Pnma SrHfO₃ (001)/P4₂/mnm SnO₂ (100) heterostructure; r2SCAN+rVV10 with HSE06 band edges; hole barrier from SrHfO₃ into SnO₂: 0.290 eV; electron barrier from SnO₂ into SrHfO₃: 3.18 eV
Fm3̄m NaH (100)/P4₂/mnm SnO₂ (100) heterostructure; r2SCAN+rVV10 with HSE06 band edges; hole barrier from NaH into SnO₂: 2.86 eV; electron barrier from SnO₂ into NaH: 4.90 eV